Simulation summary

Task: estimate the PET-MAD-S 1.6 (machine-learned potential) result for rhombohedral hafnium carbide (Hf8C5) [No. 166].
Answer: lowest zone-center optical phonon frequency (negative if imaginary) 124.3 1/cm

Task: estimate the DFT (PBEsol) result for tetragonal ordered Ga0.5Al0.5P [No. 115] (+1.2% biaxial strain in the (110) plane).
Answer: lowest zone-center optical phonon frequency (negative if imaginary) 117.4 1/cm and relative permittivity ε_r (electronic contribution, averaged over directions) 9.529